compound & symmetry & case & functional & remark & formation enthalpy [eV] \\
\hline
Al$_{2}$Au$_{3}$Ga & P2$_{1}$/m, no. 11 & neutral antisite Ga on the Al sublattice (8-fold site), 24-atom cell, from the pure elements & PBEsol & - & 0.38 \\
titanium ditelluride (TiTe$_{2}$) & R$\bar{3}$m, no. 166 & neutral vacant Ti site, 36-atom cell, Ti-rich & HSE06+D3(BJ) & doubtful: it includes the strain energy of another functional's geometry & 4.40 \\
Pd$_{2}$Pt$_{9}$Sb & P4/mmm, no. 123 & neutral vacant Pt site (site 2 of 4), 24-atom cell, from the pure elements & PBEsol & - & 1.11 \\
C$_{3}$N$_{4}$Zr$_{8}$ & C2/m, no. 12 & neutral vacant C site (site 1 of 2), 30-atom cell, from the pure elements & HSE06 & doubtful: it includes the strain energy of another functional's geometry & 2.12 \\
AuNbZr$_{2}$ & P4/mmm, no. 123 & neutral antisite Au on the Nb sublattice, 32-atom cell, from the pure elements & LDA & doubtful: it includes the strain energy of another functional's geometry & -0.79 \\
O$_{4}$PtSn & P2/m, no. 10 & neutral vacant Sn site, 24-atom cell, from the pure elements & BLYP & doubtful: it includes the strain energy of another functional's geometry & 6.35 \\
AsPd$_{5}$Pt & P4/mmm, no. 123 & neutral antisite As on the Pd sublattice (12-fold site), 28-atom cell, from the pure elements & PBEsol & - & 0.00 \\
sodium niobate (phase Q) & - & neutral vacant O site (site 2 of 4), 40-atom cell, from the pure elements & MS-PBEl & doubtful: it includes the strain energy of another functional's geometry & 5.38 \\